| Compound | Space group | System | Functional | Remark | Result |
|---|---|---|---|---|---|
| baddeleyite (zirconia) | - | Si$_{\mathrm{i}}$ | DD-RSH-CAM | - | distance between Si and its nearest neighbor O in the +4 charge state 1.68 Å; distance between Si and its nearest neighbor O in the +2 charge state 1.66 Å; distance between Si and its nearest neighbor O in the 0 charge state 1.74 Å |
| Pb$_{2}$ZrTiO$_{6}$ (PZT 50/50) | No. 160 | Si$_{\mathrm{Zr}}$ | r2SCAN | - | distance between Si and its nearest neighbor O in the +2 charge state 1.63 Å; off-centre displacement of the Si atom at charge +2 0.68 Å; distance between Si and its nearest neighbor O in the 0 charge state 1.64 Å; off-centre displacement of the Si atom at charge 0 0.55 Å |
| HfO2 | P42/nmc | interstitial Si | r2SCAN | this charge state isn't settled | distance between Si and its nearest neighbor O in the +4 charge state 1.73 Å; distance between Si and its nearest neighbor O in the -2 charge state 1.80 Å |
| trigonal yttrium oxyfluoride | - | Si$_{\mathrm{Y}}$ | r2SCAN | - | distance between Si and its nearest neighbor O in the +1 charge state 1.65 Å; off-centre displacement of the Si atom at charge +1 0.82 Å; distance between Si and its nearest neighbor O in the -1 charge state 1.76 Å; off-centre displacement of the Si atom at charge -1 0.46 Å |